Simulation summary

1. Co(0001) (clean surface), surface Co atom (bonded to 9 Co, and to Cl of the adsorbate; level with the adsorbate-free surface's top heavy atom; one of 3 alike) beside the adsorbed product of the step SiCl4 → SiCl3* + Cl*, coverage 1.19 per nm²: RPBE ΔSCF on r²SCAN+rVV10 geometries (remark: its lab check passed, but had no case like this; its calibration, in a metal, may not carry over; the product may have lower forms; about the mean of a spin-split line) Co 2p3/2 core-level binding energy (CLBE, Fermi-level reference, aligned to one measured peak) 778.06 eV